Computed values

compound  space group  case  method  remark  result
Al3Sc  Pm-3m, #221  interstitial argon atom, most stable site, Ar takes a site of Al and pushes that atom out, Ar next to 9 Al and 4 Sc, host Al displaced off the lattice sites  r2SCAN  rough, from a coarse k-mesh  relaxation volume 43.1 Å³
MgO  -  niobium atom occupying a magnesium lattice site, charge-state-specific ground-state geometry  HSE06  not checked against measurements  relaxation volume for q = +2, E_F at the VBM 8.0 Å³; relaxation volume of the defect with charge +2, electron chemical potential at the CBM 28.7 Å³